Calculated properties

When RbSmMnS3 (space group Cmcm) is calculated with DFT (PBE), the lattice parameter along the a axis is 4.107 angstrom, the unit cell dimension b is 14.88 angstrom and the lattice constant c is 10.90 angstrom. We ran mBJ on Mn2OS (space group P21/m) and found that its computed E_g^dir is 1.241 eV. When Mo3FeN4 (space group P2/m) (-1.5% uniaxial strain along [010]) is calculated with DFT (PBE), the lattice parameter along the a axis is 4.968 angstrom, the unit cell dimension b is 2.802 angstrom, the lattice constant c is 5.604 angstrom, the mass density is 8.509 g/cm³, the mean nearest-neighbor separation is 2.133 angstrom and the min. N–1NN distance is 2.123 angstrom. When Ta3Mo5 (space group Pmmm) is calculated with BLYP, the mean density of states in a window of roughly ±0.2 eV centred on E_F is 0.543 states/eV per atom.